DFT results

gas-phase protolysis Co(acac)2 + (CH3)3CNH2 → Co((CH3)3CNH)(acac) + Hacac, Hacac: acetylacetone (enol), acac: acetylacetonate by ωB97X-D3(BJ) => Co-O distance (reacting bond in the first reactant) 1.95 Å, Co-O Mayer bond order (reacting bond in the first reactant) 0.97, Hirshfeld charge on the Co in the first reactant 0.43 e, H-N distance (reacting bond in the second reactant) 1.02 Å, H-N Mayer bond order (reacting bond in the second reactant) 0.99
the gas-phase silylation Co(acac)2 + Si2H6 → Co(SiH3)(acac) + SiH3OC(CH3)(CHC(CH3)(O)), acac: acetylacetonate by ωB97X-D3(BJ) => Co-O distance (reacting bond in the first reactant) 1.95 Å, Co-O Mayer bond order (reacting bond in the first reactant) 0.97, Hirshfeld charge on the Co in the first reactant 0.43 e, Si-Si distance (reacting bond in the second reactant) 2.33 Å, Si-Si Mayer bond order (reacting bond in the second reactant) 0.95, Hirshfeld charge on the Si at the reaction site in the second reactant 0.2 e